{"formula": "Ge2 O9 Sr3 Ti1", "sg": "P-3m1, trigonal", "case": "evaluated at temperature T = 300 K", "xc": "DFT-r2SCAN", "median free path of the heat carriers [nm]": 12, "v_median of heat-carrying phonons [km s⁻¹]": 3.8, "thermal-conductivity-weighted median phonon lifetime [ps]": 4.2}
{"formula": "Ag2 O4 Sr1", "sg": "I4_1/a, tetragonal", "case": "evaluated at temperature T = 600 K", "xc": "DFT-r2SCAN", "median free path of the heat carriers [nm]": 34, "v_median of heat-carrying phonons [km s⁻¹]": 2.7, "thermal-conductivity-weighted median phonon lifetime [ps]": 12}